Computed values

Q: What does PET-OMat-S (machine-learned potential) give for Ca2TiRh3 (R-3m, #166)?
A: The formation energy per atom is -0.5 eV atom⁻¹.

Task: estimate the HSE result for Sc3Hf2N4 (R-3m, #166).
Answer: formation energy per atom -1.8 eV atom⁻¹

Q: What does vdW-DF give for InGa4AlSb6 (Pmm2, #25) (remark: doubtful: it includes the strain energy of another functional's geometry)?
A: The formation energy per atom is -0.2 eV atom⁻¹.

Task: estimate the HSE result for TiVInC (P63mc).
Answer: formation energy per atom -0.6 eV atom⁻¹

Q: What does rev-vdW-DF2 give for MgCuO2 (I4mm, #107)?
A: The formation energy per atom is -1.6 eV atom⁻¹.

Q: What does r2SCAN+D3(BJ) give for Cu2Te (P4/nmm)?
A: The formation energy per atom is 0.1 eV atom⁻¹.
In experiments on Cu2Te (phase not stated), the formation enthalpy is -10 kcal/mol (298 K).

Task: estimate the DFT-LDA result for PdCuIn2 (P-6m2, #187) (remark: doubtful: it includes the strain energy of another functional's geometry).
Answer: formation energy per atom -0.1 eV atom⁻¹

Task: estimate the HSE result for In4BiAs2Sb (P-4m2, #115) (remark: doubtful: it includes the strain energy of another functional's geometry).
Answer: formation energy per atom -0.2 eV atom⁻¹

Task: estimate the GAM result for Ca2CuF8 (C2/m, #12) (remark: doubtful: it includes the strain energy of another functional's geometry).
Answer: formation energy per atom -2.5 eV atom⁻¹

Task: estimate the DFT-LDA result for W3ReS7Te (P3m1, #156) (remark: doubtful: it includes the strain energy of another functional's geometry).
Answer: formation energy per atom -0.7 eV atom⁻¹

Q: What does GGA-PBEsol give for GaSb4P2As3 (R3m, #160)?
A: The formation energy per atom is 0.1 eV atom⁻¹.

Task: estimate the HSE result for ZnMg5Se4Te2 (P3m1).
Answer: formation energy per atom -1.2 eV atom⁻¹

Task: estimate the HSE result for WMo5 (P-3m1, #164) (remark: doubtful: it includes the strain energy of another functional's geometry).
Answer: formation energy per atom 0.0 eV atom⁻¹

Task: estimate the r²SCAN result for In2Ga3Al3As8 (P3m1) (P3m1 order with 20% unlike pairs).
Answer: formation energy per atom -0.5 eV atom⁻¹

Task: estimate the MACE-MPA-0 (machine-learned potential) result for Ba2Ir2Al7Tl (P2/m).
Answer: formation energy per atom -0.4 eV atom⁻¹

Task: estimate the r²SCAN result for CoNi6AgAl8 (Cmmm) (remark: doubtful: it includes the strain energy of another functional's geometry).
Answer: formation energy per atom -0.6 eV atom⁻¹

Task: estimate the SCAN+rVV10 result for SrNiAl2 (Cmcm) (remark: doubtful: it includes the strain energy of another functional's geometry).
Answer: formation energy per atom -0.5 eV atom⁻¹

Q: What does MACE-MPA-0 (machine-learned potential) give for LuNbCo4 (F-43m, #216)?
A: The formation energy per atom is -0.2 eV atom⁻¹.

Task: estimate the GGA-PBEsol result for CrPb (P21).
Answer: formation energy per atom 0.7 eV atom⁻¹

Task: estimate the GGA-PBEsol result for V5AlC2 (P-6m2, #187).
Answer: formation energy per atom -0.4 eV atom⁻¹

Task: estimate the DFT-LDA result for ZrS (P63mc).
Answer: formation energy per atom -1.3 eV atom⁻¹

Task: estimate the GGA-PBEsol result for Cu3Sn2Sb (P4/mmm, #123).
Answer: formation energy per atom 0.2 eV atom⁻¹

Q: What does r²SCAN give for La6InGa (P-6m2)?
A: The formation energy per atom is -0.4 eV atom⁻¹.

Task: estimate the PET-OMat-S (machine-learned potential) result for W2Co3Cu (R-3m, #166).
Answer: formation energy per atom 0.1 eV atom⁻¹

Q: What does GGA-PBEsol give for Ni3CuSn3 (Cm)?
A: The formation energy per atom is -0.1 eV atom⁻¹.

Q: What does GGA-PBEsol give for Zr3Hf3GeSi2 (P-62m, #189)?
A: The formation energy per atom is -0.8 eV atom⁻¹.

Task: estimate the HSE result for BaPbSc4O8 (F-43m, #216).
Answer: formation energy per atom -3.2 eV atom⁻¹

Task: estimate the r²SCAN result for TiSiC2 (R3m).
Answer: formation energy per atom -0.3 eV atom⁻¹

Q: What does r²SCAN give for Ni5PdSi3 (Amm2, #38)?
A: The formation energy per atom is -0.5 eV atom⁻¹.

Q: What does PET-OMat-S (machine-learned potential) give for ScMnNS (P4/mmm, #123)?
A: The formation energy per atom is -1.0 eV atom⁻¹.

Q: What does r2SCAN+D3(BJ) give for TaPt2Se3Te3 (P3m1, #156)?
A: The formation energy per atom is -0.5 eV atom⁻¹.

Q: What does RPA@r2SCAN give for Ti2CoZn (P4/mmm)?
A: The formation energy per atom is -0.2 eV atom⁻¹.